- Zn4SeS3 in P-43m, Pt on Zn's site, an ordered alloy: r2SCAN with HSE06 band edges (remark: such peaks were too low in GaN) PL peak position for radiative hole capture by the -1 charge state 1.28 eV
- zircon-type hafnium silicate, W_{Si}: r2SCAN with HSE06 band edges (remark: such peaks were too low in GaN) peak photon energy emitted if electron capture by the +2 charge state is radiative 2.59 eV
- Dy2O3 in Ia-3, Be on Dy's site, on the 8a site with 6 O neighbours at a mean 2.28 Å: r2SCAN with HSE06 band edges + a polaron self-interaction correction (remark: such peaks were too low in GaN; this method missed its lab check on levels) peak photon energy emitted if electron capture by the 0 charge state is radiative 2.86 eV
- antimonselite (antimony selenide), Ni_{i}: r2SCAN+rVV10 with HSE06 band edges (remark: a lower state may be missing; such peaks were too low in GaN) peak photon energy emitted if electron capture by the +1 charge state is radiative 0.57 eV
- ordered Mg0.5Zn0.5Se in P-4m2, Co_{Zn}, ordered alloy: r2SCAN+rVV10 with HSE06 band edges (remark: such peaks were too low in GaN; this method missed its lab check on levels) PL peak position for radiative hole capture by the -1 charge state 2.43 eV
- MgAl2O4 spinel in Fd-3m, Au on Mg's site: r2SCAN with HSE06 band edges (remark: such peaks were too low in GaN; this method missed its lab check on levels) peak photon energy emitted if electron capture by the 0 charge state is radiative 2.73 eV
- rhombohedral aluminum fluoride, Ag_{i}: r2SCAN with HSE06 band edges (remark: a lower state may be missing; the guest may have taken a host atom's site; such peaks were too low in GaN) PL peak position for radiative hole capture by the -1 charge state 5.89 eV
- ordered Ga0.25Al0.75P in P-43m, Nb_{Al}, ordered alloy: r2SCAN with HSE06 band edges (remark: such peaks were too low in GaN) peak photon energy emitted if electron capture by the +1 charge state is radiative 1.14 eV